DFT-PBEsol gives InGaO₃ (space group Pcca) (at the lattice parameters of BiGaO₃) (remark: doubtful) an average ε_∞ of 5.486 and a long-wavelength refractive index n_∞ averaged over polarisation directions of 2.342. DFT-PBEsol predicts that InGaN₂ (space group R3̄m) (remark: doubtful) has an average ε_∞ of 9.541 and a long-wavelength refractive index n_∞ averaged over polarisation directions of 3.089. DFT-PBEsol gives AlIn₃Ga₂As₂P₄ (space group C2) (remark: doubtful) an average ε_∞ of 11.60 and a long-wavelength refractive index n_∞ averaged over polarisation directions of 3.405. DFT (LDA) predicts that NaIn₂I₃ (space group Immm) ((010)-plane biaxial strain: -4.5%, cell clamped out of plane) (remark: doubtful) has an average ε_∞ of 8.252 and a long-wavelength refractive index n_∞ averaged over polarisation directions of 2.873. AM05 predicts that ScAl₃N₄ (space group R3m) has an average ε_∞ of 5.391, a long-wavelength refractive index n_∞ averaged over polarisation directions of 2.322 and a Δn (n_e − n_o) of -0.055. DFT-r2SCAN gives Ca₂Ga₄Se₇S (space group Pm) an average ε_∞ of 6.077 and a long-wavelength refractive index n_∞ averaged over polarisation directions of 2.465. DFT-PBEsol gives K₂ThSnSe₄ (space group P2/m) an average ε_∞ of 6.876 and a long-wavelength refractive index n_∞ averaged over polarisation directions of 2.622. DFT-PBEsol predicts that Na₂ZnSnSeS₃ (space group Cm) (remark: doubtful) has an average ε_∞ of 5.011 and a long-wavelength refractive index n_∞ averaged over polarisation directions of 2.239. DFT-r2SCAN gives trigonal AgC₂N₃ (space group P3₁21) (shear strain of +6.75% between the [0001] and [112̄0] directions) an average ε_∞ of 3.621 and a long-wavelength refractive index n_∞ averaged over polarisation directions of 1.903. DFT-r2SCAN predicts that Sn5SiN8 (space group Pm) (remark: doubtful) has an average ε_∞ of 5.758 and a long-wavelength refractive index n_∞ averaged over polarisation directions of 2.400. DFT-PBEsol gives KRhS₂ (space group P3̄m1) (remark: doubtful) an average ε_∞ of 9.868 and a long-wavelength refractive index n_∞ averaged over polarisation directions of 3.141. DFT-r2SCAN gives RbNaAuSb (space group Ama2) (remark: doubtful) an average ε_∞ of 7.967 and a long-wavelength refractive index n_∞ averaged over polarisation directions of 2.823. SG4 gives MgAg₂GeS₄ (space group I4̄) (remark: doubtful) an average ε_∞ of 6.537 and a long-wavelength refractive index n_∞ averaged over polarisation directions of 2.557. r2SCAN+D3(BJ) gives 27R-SiC (uniaxial strain ε = +2% along [0001]) an average ε_∞ of 6.675, a long-wavelength refractive index n_∞ averaged over polarisation directions of 2.584 and a Δn (n_e − n_o) of 0.078. Experiment gives unstrained SiC (P63mc) a refractive index of 2.68 (single crystal, single value for birefringent crystal). Experiment gives unstrained SiC (hexagonal (synthetic moissanite), P63mc) a size of the birefringence of 0.043 (single crystal, at 589 nm). Experiment gives unstrained SiC (phase not stated) an electronic permittivity of 6.5. DFT-PBEsol predicts that BeZn₃S₂Te₂ (space group Amm2) (remark: doubtful) has an average ε_∞ of 7.461 and a long-wavelength refractive index n_∞ averaged over polarisation directions of 2.731. BLYP predicts that delafossite AgAlO₂ (space group R3̄m) (shear strain of +4.5% between the [0001] and [112̄0] directions) has an average ε_∞ of 5.603 and a long-wavelength refractive index n_∞ averaged over polarisation directions of 2.367.